rVV10 gives GeScInS<sub>4</sub> (R3m) (remark: doubtful: the gap is so narrow that the bands may be inverted) an electron effective mass of 4.66 mₑ.
GGA-PBEsol gives thortveitite-type cadmium diarsenate an electron effective mass of 0.27 mₑ.
r²SCAN predicts that disilicon dinitride oxide (Cmc2<sub>1</sub>) (+3% biaxial strain in the (010) plane) has an electron effective mass of 0.44 mₑ.
GGA-PBE predicts that a two-dimensional (2D) nanosheet of NbReS<sub>4</sub> (remark: doubtful: the k-points may have missed a band edge, or a crossing of bands) has an electron effective mass of 0.88 mₑ.